| formula | case | method | remark | result |
|---|---|---|---|---|
| gas-phase reaction Ta(NEt2)5 → Ta(NHEt)(NEt2)4 + C2H4 | - | PBE0-D3(BJ) | not checked against measurements | HTS − H_reactants at 298 K, single step 281.8 kJ/mol; single-step entropy of the transition state relative to the reactants at 298 K and 1 bar -7 J/(mol K) |
| the gas-phase reaction AlCl2(StBu) → AlCl2(SH) + Me2C=CH2 | - | CCSD(T)//PBE0-D3(BJ) | not checked against measurements | HTS − H_reactants at 298 K, single step 214.5 kJ/mol |
| gas-phase reaction InI3 + H2S → InI2(SH) + HI | - | ωB97M(2)//PBE0-D3(BJ) | not checked against measurements; the saddle lies below the separated products; the barrier from the reactants' complex may be much higher | one-step barrier height in enthalpy at 298 K with respect to the free reactants 38.0 kJ/mol |
| gas-phase oxygen transfer Rh(acac) + N2O → RhO(acac) + N2 | acac: acetylacetonate | PW6B95-D3(BJ)//ωB97X-D3(BJ) | the same calculation in ωB97M-V missed its lab check on activation energies; a ground state's spin is unsure | activation enthalpy at 298 K relative to the separated reactants on the triplet surface 34.2 kJ/mol |
| gas-phase reaction TiI4 + SiH4 → TiHI3 + SiH3I | - | ωB97M-V//PBE0-D3(BJ) | not checked against measurements | one-step barrier height in enthalpy at 298 K with respect to the free reactants 108.3 kJ/mol; single-step activation free energy from separated reactants at 298 K and 1 bar 149 kJ/mol; single-step activation free energy from separated reactants at 500 K and 1 bar 178 kJ/mol; single-step activation free energy from separated reactants at 700 K and 1 bar 206 kJ/mol |
| gas-phase reaction Al(NMe2)3 + H2O → Al(NMe2)2(OH) + HNMe2 | - | PBE0-D3(BJ) | not checked against measurements; the saddle lies below the separated products; the reactants first form a complex; the barrier from the reactants' complex may be much higher | one-step barrier height in enthalpy at 298 K with respect to the free reactants -55.5 kJ/mol; activation entropy at 298 K and 1 bar for a single step, relative to separated reactants -143 J/(mol K) |
| gas-phase formation of SiHI2CH2CH3 and AlH(C2H5)2 from SiH2I2 and Al(C2H5)3 via ligand exchange | - | r2SCAN-D4//ωB97X-D3(BJ) | not checked against measurements | H(TS) − H(separated reactants) at 298 K on the singlet (S = 0) surface 42.7 kJ/mol |
| reaction of VOCl3 with Si2H6 to form VO(SiH3)Cl2 and SiH3Cl in the gas phase | - | PW6B95-D3(BJ)//ωB97X-D3(BJ) | not checked against measurements | H(TS) − H(separated reactants) at 298 K on the singlet (S = 0) surface 120.7 kJ/mol |
| gas-phase formation of InHF2 and SiH3SiH2F from InF3 and Si2H6 via ligand exchange | - | ωB97M-V//ωB97X-D3(BJ) | not checked against measurements | H(TS) − H(separated reactants) at 298 K on the singlet (S = 0) surface -12.6 kJ/mol |
| gas-phase reaction VO(OtBu)3 → VO(OH)(OtBu)2 + Me2C=CH2 | - | r2SCAN-D4//PBE0-D3(BJ) | not checked against measurements | HTS − H_reactants at 298 K, single step 201.9 kJ/mol |
| the gas-phase protolysis SiH2I2 + HCOOH → SiH2IOCHO + HI | - | ωB97M-V//ωB97X-D3(BJ) | this method missed its lab check on activation energies | H(TS) − H(separated reactants) at 298 K on the singlet (S = 0) surface 61.4 kJ/mol |
| gas-phase reaction SiCl4 + H2O → SiCl3(OH) + HCl | - | ωB97M-V//PBE0-D3(BJ) in PySCF | not checked against measurements; the barrier from the reactants' complex may be much higher | one-step barrier height in enthalpy at 298 K with respect to the free reactants 86.1 kJ/mol |
| the gas-phase oxidative addition PtCl2(CO)2 + SiH2Cl2 → Pt(SiH2Cl)Cl3(CO)2 | - | PW6B95-D3(BJ)//ωB97X-D3(BJ) | the same calculation in ωB97M-V missed its lab check on activation energies; part of the path wasn't followed, so the barrier may be higher | H(TS) − H(separated reactants) at 298 K on the singlet (S = 0) surface 182.4 kJ/mol |
| gas-phase reaction NbF5 + SiH4 → NbHF4 + SiH3F | - | PBE0-D3(BJ) | not checked against measurements | one-step barrier height in enthalpy at 298 K with respect to the free reactants 72.9 kJ/mol; activation entropy at 298 K and 1 bar for a single step, relative to separated reactants -134 J/(mol K) |
| gas-phase reaction CoCp(CO)2 + SiH(NH2)3 → CoH(CO)2 + Si(NH2)3(cyclo[CHCHCHCHCH]) | second reactant: a molecular model of a hydride on nitride; surface modeled: silicon nitride | r2SCAN-D4//ωB97X-D3(BJ) | not checked against measurements; the saddle lies below the separated products; another of the model's groups binds in the highest saddle, which may lie too low; part of the path wasn't followed, so the barrier may be higher | H(TS) − H(separated reactants) at 298 K on the singlet (S = 0) surface 152.1 kJ/mol |
| the gas-phase reaction In(dmap) + H2O → In(OH) + Hdmap | dmap: 1-dimethylamino-2-propoxo | PBE0-D3(BJ) | not checked against measurements; the saddle lies below the separated products; the reactants first form a complex; the barrier from the reactants' complex may be much higher | one-step barrier height in enthalpy at 298 K with respect to the free reactants -40.6 kJ/mol; activation entropy at 298 K and 1 bar for a single step, relative to separated reactants -159 J/(mol K) |
| gas-phase reaction SbH2(NMe2) → SbH + HNMe2 | - | ωB97M-V//PBE0-D3(BJ) | not checked against measurements; the products need a change of spin | HTS − H_reactants at 298 K, single step 168.8 kJ/mol; Gibbs free energy of activation at 298 K and 1 bar (one step) 170 kJ/mol; Gibbs free energy of activation at 500 K and 1 bar (one step) 171 kJ/mol; Gibbs free energy of activation at 700 K and 1 bar (one step) 172 kJ/mol |
| gas-phase formation of MoH(O)2F and SiHCl2F from MoO2F2 and SiH2Cl2 via ligand exchange | - | CCSD(T)//ωB97X-D3(BJ) | not checked against measurements; its basis overbinds saddles with such heavy atoms, so the barrier is probably too low | H(TS) − H(separated reactants) at 298 K on the singlet (S = 0) surface 58.0 kJ/mol |
| gas-phase reaction Nb(CH3O)5 → Nb(CH3O)3(HCHO) + CH3OH | - | rev-vdW-DF2//PBE0-D3(BJ) | the same calculation in ωB97M-V missed its lab check on main-group barriers | transition-state enthalpy relative to reactants at 298 K, one step 158.9 kJ/mol |
| gas-phase reaction GeMe3(OiPr) → GeMe3(OH) + propene | - | CCSD(T)//PBE0-D3(BJ) | not checked against measurements | HTS − H_reactants at 298 K, single step 262.3 kJ/mol |
| gas-phase reaction ZrCp2Cl2 + NH3 → ZrCpCl2(NH2) + CpH | - | ωB97M(2)//PBE0-D3(BJ) | not checked against measurements; the barrier from the reactants' complex may be much higher | one-step barrier height in enthalpy at 298 K with respect to the free reactants 149.6 kJ/mol |
| gas-phase reaction MoO2Br2 + Si(NH2)(OSiH3)3 → MoO(NHSi(OSiH3)3)(OH)Br2 | second reactant: a molecular model of an amino group on oxide; surface modeled: silicon oxynitride | r2SCAN-D4//ωB97X-D3(BJ) | not checked against measurements; another of the model's groups binds in the highest saddle, which may lie too low | H(TS) − H(separated reactants) at 298 K on the singlet (S = 0) surface 73.0 kJ/mol |
| gas-phase reaction RuCp2 + SiH(NH2)3 → RuHCp + Si(NH2)3(cyclo[CHCHCHCHCH]) | second reactant: a molecular model of a hydride on nitride; surface modeled: silicon nitride | r2SCAN-D4//ωB97X-D3(BJ) | not checked against measurements; the saddle lies below the separated products; another of the model's groups binds in the highest saddle, which may lie too low | H(TS) − H(separated reactants) at 298 K on the singlet (S = 0) surface 194.8 kJ/mol |
| the gas-phase reaction Cu(acac)2 + HF → CuF(acac) + Hacac | acac: acetylacetonato | ωB97M(2)//PBE0-D3(BJ) | not checked against measurements; the saddle lies below the separated products; the barrier from the reactants' complex may be much higher | one-step barrier height in enthalpy at 298 K with respect to the free reactants 19.6 kJ/mol |